{"compound": "amorphous InGaZnO4", "system": "Ga atom (bonded to 4 O at 1.82 to 1.88 Å) (the higher in coupling of 2 such), defect-free, quenched sample 1", "method": "HSE06 on r2SCAN geometries", "remark": "such values missed their lab check; a learned potential made the glass", "⁷¹Ga NMR quadrupolar coupling parameter C_Q [MHz]": 14.8}
{"compound": "amorphous In-Ga-Zn oxide (In:Ga:Zn = 4:2:3)", "system": "Ga atom (bonded to 4 O at 1.80 to 1.86 Å), defect-free, quenched sample 5", "method": "r2SCAN with semicore states", "remark": "such values missed their lab check; a learned potential made the glass", "⁷¹Ga NMR quadrupolar coupling parameter C_Q [MHz]": 11.0}
{"compound": "amorphous InGaO_x (In/Ga = 1/1)", "system": "Ga atom (bonded to 4 O; 3.90 Å from the defect) at an O vacancy holding two H (charge 0; as two H on metals; the missing O was bonded to 2 In and 1 Ga; nearest metals Ga at 1.9 Å, In at 2.1 Å, In at 2.2 Å, Ga at 3.6 Å and In at 3.7 Å)", "method": "r²SCAN", "remark": "such values missed their lab check; a learned potential made the glass", "⁷¹Ga NMR quadrupolar coupling parameter C_Q [MHz]": 25.7, "η (EFG)": 0.21}
{"compound": "amorphous In-Ga-Zn oxide (In:Ga:Zn = 1:2:1)", "system": "Ga atom (bonded to 5 O; 3.67 Å from the defect) at an O vacancy holding two H (charge 0; as two H on metals; the missing O was bonded to 3 In; nearest metals In at 2.1 Å, In at 2.1 Å, In at 2.1 Å, Ga at 3.2 Å and Zn at 3.7 Å)", "method": "HSE06 on r2SCAN geometries", "remark": "such values missed their lab check; a learned potential made the glass", "⁷¹Ga NMR quadrupolar coupling parameter C_Q [MHz]": -11.4}
{"compound": "amorphous In-Ga-Zn oxide (In:Ga:Zn = 3:1:1)", "system": "Ga atom (bonded to 4 O; 3.27 Å from the defect) at interstitial H (charge -1; as a hydroxyl; nearest metals In at 2.4 Å, In at 2.5 Å, In at 2.9 Å, Ga at 2.9 Å and Ga at 3.3 Å)", "method": "LAK on r2SCAN geometries", "remark": "such values missed their lab check; a learned potential made the glass; metals trap two of the electrons, and in HSE06 such forms are almost never as stable as charge +1", "⁷¹Ga NMR quadrupolar coupling parameter C_Q [MHz]": 19.8}
{"compound": "amorphous InGaO_x (In/Ga = 3/1)", "system": "Ga atom (bonded to 4 O; 2.95 Å from the defect) at interstitial H (charge +1; as a hydroxyl; nearest metals Ga at 2.5 Å, In at 2.7 Å, Ga at 2.9 Å, Ga at 3.2 Å and In at 3.2 Å)", "method": "HSE06 on r2SCAN geometries", "remark": "such values missed their lab check; a learned potential made the glass", "⁷¹Ga NMR quadrupolar coupling parameter C_Q [MHz]": 20.9}
{"compound": "non-crystalline In–Ga–Zn oxide with [In]:[Ga]:[Zn] = 3:2:1", "system": "Ga atom (bonded to 4 O; 2.98 Å from the defect) at interstitial H (charge -1; as a hydroxyl; nearest metals Zn at 2.5 Å, Ga at 2.5 Å, In at 2.7 Å, In at 2.8 Å and Ga at 3.0 Å)", "method": "r²SCAN", "remark": "such values missed their lab check; a learned potential made the glass; metals trap two of the electrons, and in HSE06 such forms are almost never as stable as charge +1", "⁷¹Ga NMR quadrupolar coupling parameter C_Q [MHz]": -14.6, "η (EFG)": 0.52}
{"compound": "amorphous In-Ga-Zn oxide (In:Ga:Zn = 2:1:2)", "system": "Ga atom (bonded to 4 O at 1.83 to 1.86 Å), defect-free, quenched sample 2", "method": "r2SCAN with semicore states", "remark": "such values missed their lab check; a learned potential made the glass; the sign means little, as η is near 1", "⁷¹Ga NMR quadrupolar coupling parameter C_Q [MHz]": 10.5}
{"compound": "non-crystalline In–Ga–Zn oxide with [In]:[Ga]:[Zn] = 1:4:1", "system": "Ga atom (bonded to 4 O at 1.86 to 1.90 Å) (the lower in coupling of 2 such), defect-free, melt-quenched sample 1", "method": "LAK on r2SCAN geometries", "remark": "such values missed their lab check; a learned potential made the glass", "⁷¹Ga NMR quadrupolar coupling parameter C_Q [MHz]": -9.3}
{"compound": "Ga2O3 in the amorphous state", "system": "Ga atom (bonded to 4 O at 1.79 to 1.89 Å), defect-free, melt-quenched sample 2", "method": "r²SCAN", "remark": "such values missed their lab check; a learned potential made the glass; the sign means little, as η is near 1", "⁷¹Ga NMR quadrupolar coupling parameter C_Q [MHz]": 14.1, "η (EFG)": 0.98}
{"compound": "non-crystalline In–Ga–Zn oxide with [In]:[Ga]:[Zn] = 1:3:6", "system": "Ga atom (with a share of the trapped electrons; neighbours O at 1.84, 1.86 and 1.89 Å; nearest metal Ga at 2.74 Å; 1.43 Å from the defect) at an O vacancy (charge 0; the missing O was bonded to 2 Ga and 2 Zn; nearest metals Ga at 1.4 Å, Ga at 1.6 Å, Zn at 2.1 Å, Zn at 2.5 Å and Zn at 3.3 Å)", "method": "LAK on r2SCAN geometries", "remark": "such values missed their lab check; a learned potential made the glass", "⁷¹Ga NMR quadrupolar coupling parameter C_Q [MHz]": 5.3, "η (EFG)": 0.86}
{"compound": "non-crystalline In–Ga–Zn oxide with [In]:[Ga]:[Zn] = 3:1:2", "system": "Ga atom (bonded to 5 O at 1.86 to 2.06 Å), defect-free, melt-quenched sample 3", "method": "LAK on r2SCAN geometries", "remark": "such values missed their lab check; a learned potential made the glass", "⁷¹Ga NMR quadrupolar coupling parameter C_Q [MHz]": -17.6}
{"compound": "non-crystalline In–Ga–Zn oxide with [In]:[Ga]:[Zn] = 1:1:4", "system": "Ga atom (bonded to 4 O; 2.50 Å from the defect) at interstitial H (charge -1; as a hydroxyl; nearest metals Ga at 2.5 Å, Zn at 2.6 Å, Zn at 2.6 Å, In at 2.6 Å and Zn at 2.7 Å)", "method": "r²SCAN", "remark": "such values missed their lab check; a learned potential made the glass; it may ionize in a larger cell; metals trap two of the electrons, and in HSE06 such forms are almost never as stable as charge +1", "⁷¹Ga NMR quadrupolar coupling parameter C_Q [MHz]": -6.0, "η (EFG)": 0.77}
{"compound": "amorphous GaZnO_x (Ga/Zn = 2/1)", "system": "Ga atom (bonded to 4 O at 1.82 to 1.87 Å), defect-free, melt-quenched sample 2", "method": "r²SCAN", "remark": "such values missed their lab check; a learned potential made the glass", "⁷¹Ga NMR quadrupolar coupling parameter C_Q [MHz]": -16.5, "η (EFG)": 0.73}
{"compound": "amorphous InGaO_x (In/Ga = 1/2)", "system": "Ga atom (bonded to 5 O at 1.87 to 2.11 Å), defect-free, melt-quenched sample 1", "method": "HSE06 on r2SCAN geometries", "remark": "such values missed their lab check; a learned potential made the glass", "⁷¹Ga NMR quadrupolar coupling parameter C_Q [MHz]": 14.2}
{"compound": "non-crystalline In–Ga–Zn oxide with [In]:[Ga]:[Zn] = 2:1:1", "system": "Ga atom (bonded to 4 O; 3.55 Å from the defect) at an O vacancy holding two H (charge +2; as one H on metal and a hydroxyl; the missing O was bonded to 2 Ga and 1 Zn; nearest metals Ga at 1.8 Å, Ga at 1.9 Å, Zn at 2.1 Å, Ga at 2.5 Å and Ga at 3.7 Å)", "method": "HSE06 on r2SCAN geometries", "remark": "such values missed their lab check; a learned potential made the glass", "⁷¹Ga NMR quadrupolar coupling parameter C_Q [MHz]": 18.4}